1. wurtzite CdS [P63mc], Mo on Cd's site: r2SCAN+rVV10 nearest-neighbour distance d_NN of Mo (neighbour: S), charge +2 2.32 Å, Δr(Mo) from the lattice site, q = +2 0.02 Å, nearest-neighbour distance d_NN of Mo (neighbour: S), charge +1 2.38 Å, Δr(Mo) from the lattice site, q = +1 0.13 Å